a-HfO$_{2}$ surface covered with fluorine at 6.7 atoms/nm², reaction MoOCl4 → MoOCl3* + Cl* (with one of the surface's O pulled off it and onto the Mo in the product's settled form), A = 1.19 nm², P = 10 Pa; transition-state theory on HSE06-D3(BJ)//r2SCAN+rVV10 (remark: r2SCAN+rVV10 missed its lab check on sticking probabilities; a lower path may exist; an unconfirmed saddle; one patch of a glass that a learned potential made; the slab has a lower form; with estimated vibrations); Arrhenius activation energy referenced to the adsorbed state at 250 °C: 0.99 eV; log10 of the first-order rate constant for reaction of the adsorbed species, in s⁻¹, at 250 °C: 3.3; log10 of the reverse rate constant in s⁻¹ at 250 °C: -2.1; log10(forward TOF / s⁻¹) at 250 °C, without the back reaction: 3.2
non-crystalline SiO$_{2}$ with 4.1 surface OH groups per square nanometer, reaction O-H* + MoO2Cl2 → O-MoO2Cl* + HCl at a full inhibitor layer of phenol (bound by phenol + OH* → C6H5O* + H2O; 4.1 per nm²), less one molecule per cell,, A = 1.45 nm², P = 10 Pa; transition-state theory on ωB97M-V//r2SCAN+rVV10 (remark: not checked against measurements; one patch of a glass that a learned potential made; the slab has a lower form; with estimated vibrations); Arrhenius activation energy referenced to the adsorbed state at 400 °C: 1.39 eV; log10 of the first-order rate constant for reaction of the adsorbed species, in s⁻¹, at 400 °C: 1.3; log10 of the reverse rate constant in s⁻¹ at 400 °C: 11.0; log10 of the reactive sticking coefficient at 400 °C: -11.7
clean (110)-oriented NiAl surface, reaction BuSH → SBu* + H* (by S-H scission; BuSH = butanethiol), A = 0.92 nm², P = 10 Pa; transition-state theory on rev-vdW-DF2//r2SCAN+rVV10 (remark: this method missed its lab check on sticking probabilities; an unconfirmed saddle; with estimated vibrations); Arrhenius activation energy referenced to the adsorbed state at 250 °C: 0.22 eV; log10 of the first-order rate constant for reaction of the adsorbed species, in s⁻¹, at 250 °C: 10.8; log10 of the reverse rate constant in s⁻¹ at 250 °C: 2.8; log10 of the reactive sticking coefficient at 250 °C: -0.2
amorphous Si$_{3}$N$_{4}$ surface with 4.3 NH$_{2}$ nm⁻² and 4.3 NH nm⁻², reaction N-H* + Si(NCO)4 → N-Si(NCO)3* + HNCO, A = 1.16 nm², P = 10 Pa; transition-state theory on HSE06-D3(BJ)//r2SCAN+rVV10 (remark: r2SCAN+rVV10 missed its lab check on sticking probabilities; its edge-sharing tetrahedra may be unusually reactive; one patch of a glass that a learned potential made; the slab has a lower form); Arrhenius activation energy referenced to the adsorbed state at 250 °C: 0.41 eV; log10 of the first-order rate constant for reaction of the adsorbed species, in s⁻¹, at 250 °C: 7.2; log10 of the reverse rate constant in s⁻¹ at 250 °C: 2.4; log10 of the reactive sticking coefficient at 250 °C: -2.8
clean tungsten (110) surface, reaction HfCp(OMe)3 → C8H13HfO3* + H* (by C-H scission; HfCp(OMe)3 = (cyclopentadienyl)trimethoxohafnium) at a full inhibitor layer of butanethiol (bound by BuSH → C4H9S* + ½ H2; 6.1 per nm²), less one molecule per cell,, A = 1.48 nm², P = 10 Pa; transition-state theory on r2SCAN+rVV10 (remark: not checked against measurements; an unconfirmed saddle; the inhibitors move aside, over an unknown barrier; the reference layer relaxed to a lower form; with estimated vibrations); Arrhenius activation energy referenced to the adsorbed state at 250 °C: 1.69 eV; log10 of the attempt frequency for reaction from the adsorbed state in s⁻¹ at 250 °C: 7.1; log10 of the first-order rate constant for reaction of the adsorbed species, in s⁻¹, at 250 °C: -9.2; log10 of the reverse rate constant in s⁻¹ at 250 °C: 4.2; log10 of the reactive sticking coefficient at 250 °C: -21.6
bare cubic TaN(100), distorted, reaction HfCp(OMe)3 → C8H13HfO3* + H* (by C-H scission, on the surface's metal atoms; HfCp(OMe)3 = (cyclopentadienyl)trimethoxohafnium), 1.54 nm² cell, gas at 10 Pa; transition-state theory on optB88-vdW//r2SCAN+rVV10 (remark: r2SCAN+rVV10 missed its lab check on sticking probabilities; a structure isn't fully relaxed; its electronic state is in doubt; the ideal slab's distortion is peculiar to this cell; with estimated vibrations); Arrhenius activation energy referenced to the adsorbed state at 250 °C: 1.30 eV; log10 of the first-order rate constant for reaction of the adsorbed species, in s⁻¹, at 250 °C: 0.3; log10 of the reverse rate constant in s⁻¹ at 250 °C: -1.3; log10 of the reactive sticking coefficient at 250 °C: 0.0
Si(100)(2×1) saturated with one NH$_{2}$/H pair per dimer (all NH$_{2}$ on one side of the row), reaction N-H* + HfCp(NMe2)3 → N-Hf(C5H5)(NMe2)2* + HNMe2 (HfCp(NMe2)3 = (cyclopentadienyl)tris(dimethylamido)hafnium), A = 1.18 nm², P = 10 Pa; transition-state theory on ωB97M-V//r2SCAN+rVV10 (remark: r2SCAN+rVV10 missed its lab check on sticking probabilities); Arrhenius activation energy referenced to the adsorbed state at 250 °C: 0.51 eV; log10 of the first-order rate constant for reaction of the adsorbed species, in s⁻¹, at 250 °C: 5.5; log10 of the reverse rate constant in s⁻¹ at 250 °C: 6.9; log10 of the reactive sticking coefficient at 250 °C: -6.5
clean copper (111) surface, reaction Ru(EtCp)2 → C14H17Ru* + H* (by C-H scission; Ru(EtCp)2 = bis(ethylcyclopentadienyl)ruthenium) at a full inhibitor layer of octylphosphonic acid (bound by OctPO3H2 → PC8H18O3* + ½ H2; 5.4 per nm²), A = 1.48 nm², P = 10 Pa; transition-state theory on r2SCAN+rVV10 (remark: not checked against measurements; a surface atom is drawn up, over an unknown barrier; from a constrained structure, not a true saddle; the inhibitors move aside, over an unknown barrier; with estimated vibrations); Arrhenius activation energy referenced to the adsorbed state at 250 °C: 6.66 eV; log10 of the attempt frequency for reaction from the adsorbed state in s⁻¹ at 250 °C: 13.9; log10 of the first-order rate constant for reaction of the adsorbed species, in s⁻¹, at 250 °C: -50.3; log10 of the reactive sticking coefficient at 250 °C: -64.9
clean ruthenium (0001) surface, reaction Ru(EtCp)2 → C14H17Ru* + H* (by C-H scission; Ru(EtCp)2 = bis(ethylcyclopentadienyl)ruthenium) at a full inhibitor layer of p-toluidine (bound by toluidine → C7H8N* + ½ H2; 1.9 per nm²), A = 1.57 nm², P = 10 Pa; transition-state theory on r2SCAN+rVV10 (remark: not checked against measurements; with estimated vibrations); Arrhenius activation energy referenced to the adsorbed state at 250 °C: 1.30 eV; log10 of the attempt frequency for reaction from the adsorbed state in s⁻¹ at 250 °C: 12.8; log10 of the first-order rate constant for reaction of the adsorbed species, in s⁻¹, at 250 °C: 0.3; log10 of the reverse rate constant in s⁻¹ at 250 °C: 8.2; log10 of the reactive sticking coefficient at 250 °C: -10.6
bare NiSi(010) slab cut from the Pnma cell with b as its shortest edge, reaction Ru(EtCp)2 → Ru(EtCp)* + EtCp* (Ru(EtCp)2 = bis(ethylcyclopentadienyl)ruthenium), A = 1.13 nm², P = 10 Pa; transition-state theory on r2SCAN+rVV10 (remark: this method missed its lab check on sticking probabilities; a higher saddle may lie on the way; crowded by its periodic images; the adsorbed molecule has a nearly broken bond; the slab has a lower form); Arrhenius activation energy referenced to the adsorbed state at 250 °C: 0.43 eV; log10 of the attempt frequency for reaction from the adsorbed state in s⁻¹ at 250 °C: 13.4; log10 of the first-order rate constant for reaction of the adsorbed species, in s⁻¹, at 250 °C: 9.2
TiN(111), with a full layer of NH in the places of the next N, reaction N-H* + Hf(NEtMe)4 → N-Hf(NEtMe)3* + HNEtMe (Hf(NEtMe)4 = tetrakis(ethylmethylamido)hafnium), 1.47 nm² cell, gas at 10 Pa; transition-state theory on rev-vdW-DF2//r2SCAN+rVV10 (remark: this method missed its lab check on sticking probabilities; from a constrained structure, not a true saddle; with estimated vibrations); Arrhenius activation energy referenced to the adsorbed state at 250 °C: 1.18 eV; log10 of the first-order rate constant for reaction of the adsorbed species, in s⁻¹, at 250 °C: -2.6; log10 of the reactive sticking coefficient at 250 °C: -15.4
(110)-oriented Mo with a (2×1) superstructure of O in threefold hollows (one O per two surface Mo atoms), reaction Ru(tmm)(CO)3 → RuC6H6O2* + CO* (Ru(tmm)(CO)3 = tricarbonyl(trimethylenemethane)ruthenium) at a full inhibitor layer of aniline (bound by aniline → C6H6N* + ½ H2; 3.9 per nm²), A = 1.82 nm², P = 10 Pa; transition-state theory on r2SCAN+rVV10 (remark: not checked against measurements; a higher saddle may lie on the way; from a constrained structure, not a true saddle; the inhibitors move aside, over an unknown barrier; with estimated vibrations); Arrhenius activation energy referenced to the adsorbed state at 250 °C: 3.03 eV; log10 of the first-order rate constant for reaction of the adsorbed species, in s⁻¹, at 250 °C: -16.7; log10 of the reverse rate constant in s⁻¹ at 250 °C: 4.7; log10(forward TOF / s⁻¹) at 250 °C, without the back reaction: -26.7